Computed values

Crystal & Space group & Functional & Formation enthalpy [eV per atom] \\
\hline
Mn3Fe2GeSi2 & #63 & r2SCAN meta-GGA & -0.28 \\